Within transition-state theory on HSE06-D3(BJ)//r2SCAN+rVV10, the reaction OH* + MeSO3H → O3SMe* + H2O (surface group's replacement) on amorphous SiO2 with 4.1 OH per nm² (1.45 nm² cell) (remark: not checked against measurements; one patch of a glass that a learned potential made) is found to have a log10 of the rate constant of crossing the barrier in s⁻¹ (from the adsorbed state, 400 °C) of 4.4. Cl⁻ production by DEA to gas-phase CuFCl with CuF as the neutral fragment was studied in CCSD(T)//ωB97X-D3(BJ) (remark: not checked against measurements), where its thermochemical threshold energy at 0 K equals -0.69 eV.